Computed values

When Sr2ZrPbO6 (P4/mmm) is calculated with DFT (PBEsol) (remark: doubtful: it includes the strain energy of another functional's geometry), the formation enthalpy is -2.54 eV atom⁻¹.
We ran DFT (LDA) on ordered Ba0.5Sr0.5ZrO3 (P4/mmm) and found that its formation enthalpy is -3.66 eV atom⁻¹.
We ran DFT (PBE) on La2Mn3Si2 (P21/c) and found that its formation enthalpy is -0.27 eV atom⁻¹.
We ran DFT (PBEsol) on Cd3HgZnTe5 (Cm) and found that its formation enthalpy is -0.33 eV atom⁻¹.
When Ag2SnBr6 (Fm-3m) is calculated with DFT (r2SCAN), the formation enthalpy is -0.48 eV atom⁻¹.
When HgBe7Te8 (Pm) is calculated with DFT (PBEsol), the formation enthalpy is -0.28 eV atom⁻¹.
When Al2Rh (P4/mmm) is calculated with DFT (PBEsol), the formation enthalpy is -0.69 eV atom⁻¹.
We ran DFT (r2SCAN) on Cs2AuAlI6 (P4/mmm) and found that its formation enthalpy is -1.10 eV atom⁻¹.